First-principles data

Within BLYP, CrO₈Ta₂Ti (Imm2, #44) (remark: doubtful: it includes the strain energy of another functional's geometry) is found to have a mixing energy relative to CrTaO₄ and TiTaO₄ in the I41md structure of -7.115 meV/atom.